Formula; Case; Method; Remark; Result
polar orthorhombic (Pca21) ZrO2 with Y on 9.38% of the cation sites and V on 9.38% of the cation sites; stress-free, one quasi-random Zr26Y3V3O64 cell, uniform polarization reversal with the polar and spacer layers swapping roles; r2SCAN+rVV10; "not checked against measurements; the polar phase is strongly distorted"; "switching barrier 21.3 meV per formula unit; energy of the reversed state relative to the start, with the dopants left in place 11.8 meV per formula unit; spontaneous polarization (half the charge switched along c) 38.4 μC/cm²"
noncentrosymmetric orthorhombic Pca2₁ polymorph of Hf0.5Zr0.5O2; (011) film at -2% biaxial strain, one quasi-random Hf16Zr16O64 cell, uniform polarization reversal with oxygen crossing the cation planes, through Pbcm; DFT (PBEsol); not checked against measurements; "switching barrier 139.8 meV per formula unit; spontaneous polarization (half the charge switched along c) 65.4 μC/cm²"
polar Pca2₁ phase of Hf0.5Zr0.5O2 with 12.5 cat.% Gd and F on 6.25% of anion sites; stress-free, one quasi-random Hf14Zr14Gd4O60F4 cell, uniform polarization reversal with oxygen crossing the cation planes, through Pbcm; r2SCAN meta-GGA; not checked against measurements; "switching barrier 145.9 meV per formula unit; energy of the reversed state relative to the start, with the dopants left in place 1.5 meV per formula unit; spontaneous polarization (half the charge switched along c) 65.1 μC/cm²"
polar orthorhombic (Pca21) HfO2 with Sc on 6.25% of the cation sites and compensating vacancies on 1.56% of the O sites; (001) film at +1% biaxial strain, one quasi-random Hf30Sc2O63 cell, uniform polarization reversal through the tetragonal structure; r2SCAN+rVV10; "not checked against measurements; the tetragonal structure is distorted"; "switching barrier 67.3 meV per formula unit; energy of the reversed state relative to the start, with the dopants left in place 5.8 meV per formula unit; spontaneous polarization (half the charge switched along c) 47.1 μC/cm²"
polar orthorhombic (Pca21) Hf0.5Zr0.5O2 with uncompensated vacancies on 1.56% of the O sites; (111) film at 0% biaxial strain, one quasi-random Hf16Zr16O63 cell, uniform polarization reversal with the polar and spacer layers swapping roles; HSE06 on r2SCAN+rVV10 geometries; not checked against measurements; switching barrier 58.2 meV per formula unit
polar orthorhombic (Pca21) Hf0.5Zr0.5O2 with Lu on 6.25% of the cation sites and compensating vacancies on 1.56% of the O sites; (001) film at 0% biaxial strain, one quasi-random Hf15Zr15Lu2O63 cell, uniform polarization reversal through the tetragonal structure; r2SCAN+rVV10; not checked against measurements; "switching barrier 46.9 meV per formula unit; energy of the reversed state relative to the start, with the dopants left in place 10.9 meV per formula unit; spontaneous polarization (half the charge switched along c) 49.4 μC/cm²"
Pca2₁ Hf0.5Zr0.5O2 with 3.12% Sr on cation sites, compensated by vacancies on 1.56% of O sites; (111) film at +1% biaxial strain, one quasi-random Zr16Hf15SrO63 cell, uniform polarization reversal through the tetragonal structure; r2SCAN meta-GGA; not checked against measurements; "switching barrier 45.9 meV per formula unit; energy of the reversed state relative to the start, with the dopants left in place 22.5 meV per formula unit; spontaneous polarization (half the charge switched along c) 44.5 μC/cm²"
polar orthorhombic (Pca21) Hf0.5Zr0.5O2 with Sc on 12.5% of the cation sites and Mo on 6.25% of the cation sites; stress-free, one quasi-random Hf13Zr13Sc4Mo2O64 cell, uniform polarization reversal through the tetragonal structure; DFT (PBEsol); not checked against measurements; "switching barrier 35.7 meV per formula unit; energy of the reversed state relative to the start, with the dopants left in place 3.6 meV per formula unit; spontaneous polarization (half the charge switched along c) 50.4 μC/cm²"
polar orthorhombic (Pca21) HfO2 with Sr on 6.25% of the cation sites and Ta on 12.5% of the cation sites; stress-free, one quasi-random Hf26Ta4Sr2O64 cell, uniform polarization reversal through the tetragonal structure; HSE06 on r2SCAN+rVV10 geometries; not checked against measurements; switching barrier 58.2 meV per formula unit
polar orthorhombic (Pca21) HfO2 with Gd on 12.5% of the cation sites and compensating vacancies on 3.12% of the O sites; (111) film at 0% biaxial strain, one quasi-random Hf28Gd4O62 cell, uniform polarization reversal through the tetragonal structure; HSE06 on r2SCAN+rVV10 geometries; "not checked against measurements; the tetragonal structure is distorted"; switching barrier 42.7 meV per formula unit
polar orthorhombic (Pca21) HfO2 with Ca on 3.12% of the cation sites and W on 3.12% of the cation sites; stress-free, one quasi-random Hf30CaWO64 cell, uniform polarization reversal with oxygen crossing the cation planes, through Pbcm; r2SCAN meta-GGA; not checked against measurements; "switching barrier 175.5 meV per formula unit; energy of the reversed state relative to the start, with the dopants left in place 0.6 meV per formula unit; spontaneous polarization (half the charge switched along c) 70.0 μC/cm²"
wurtzite GaN alloyed with In at 16.7% of the cation sites; (0001) film at 0% biaxial strain, one quasi-random Ga40In8N48 cell, uniform polarization reversal through the layered hexagonal structure; DFT-LDA; not checked against measurements; "switching barrier 554.5 meV per formula unit; energy of the reversed state relative to the start, with the dopants left in place 0.1 meV per formula unit; spontaneous polarization (half the charge switched along c) 131.3 μC/cm²"